Computed values

Mg5Ge3 (I4/mcm, no. 140) was studied in r2SCAN meta-GGA, where its Bader volume averaged over Mg sites equals 7.8 Å3 and its Bader volume averaged over Ge sites equals 40.2 Å3. Sr4LaMg5 (P4/mmm) was studied in r2SCAN meta-GGA, where its Bader volume averaged over Sr sites equals 25.6 Å3, its Bader volume averaged over La sites equals 34.7 Å3 and its Bader volume averaged over Mg sites equals 44.3 Å3. Within r2SCAN meta-GGA, Ni2RhCu5 (Pbam, no. 55) is found to have a Bader volume averaged over Ni sites of 11.2 Å3, a Bader volume averaged over Rh sites of 14.9 Å3 and a Bader volume averaged over Cu sites of 11.0 Å3. NbMo (Pm-3m, no. 221) was studied in r2SCAN meta-GGA, where its Bader volume averaged over Nb sites equals 15.1 Å3 and its Bader volume averaged over Mo sites equals 18.3 Å3. Within r2SCAN meta-GGA, Ti5Sb3 (Pnma, no. 62) is found to have a Bader volume averaged over Ti sites of 12.8 Å3 and a Bader volume averaged over Sb sites of 29.7 Å3. Within r2SCAN+rVV10, C11H19Cl2NO3RuS2 (P-1, no. 2) is found to have a Bader volume averaged over Cl sites of 31.2 Å3. Li2BeGeO4 (I-4, no. 82) was studied in r2SCAN meta-GGA, where its Bader volume averaged over Li sites equals 3.0 Å3, its Bader volume averaged over Be sites equals 1.4 Å3, its Bader volume averaged over Ge sites equals 7.7 Å3 and its Bader volume averaged over O sites equals 14.8 Å3. Within r2SCAN+rVV10, Ba2Ag3Sb5 (C2/c) is found to have a Bader volume averaged over Ba sites of 28.7 Å3, a Bader volume averaged over Ag sites of 23.1 Å3 and a Bader volume averaged over Sb sites of 32.1 Å3. Within r2SCAN meta-GGA, La2Rh4SnP3 (P-4m2, no. 115) is found to have a Bader volume averaged over La sites of 20.0 Å3, a Bader volume averaged over Rh sites of 18.0 Å3, a Bader volume averaged over Sn sites of 17.7 Å3 and a Bader volume averaged over P sites of 16.9 Å3. Within r2SCAN meta-GGA, Y3Zn3Ga (Imm2) is found to have a Bader volume averaged over Y sites of 18.3 Å3, a Bader volume averaged over Zn sites of 25.1 Å3 and a Bader volume averaged over Ga sites of 24.2 Å3. Within r2SCAN+rVV10, Tl3Nd2PmSe6 (C2/m, no. 12) is found to have a Bader volume averaged over Tl sites of 31.1 Å3, a Bader volume averaged over Nd sites of 20.1 Å3, a Bader volume averaged over Pm sites of 19.4 Å3 and a Bader volume averaged over Se sites of 35.0 Å3. Within r2SCAN meta-GGA, Rb3Ag2CaF9 (P-3m1, no. 164) is found to have a Bader volume averaged over Rb sites of 25.4 Å3, a Bader volume averaged over Ag sites of 14.3 Å3, a Bader volume averaged over Ca sites of 11.1 Å3 and a Bader volume averaged over F sites of 15.4 Å3.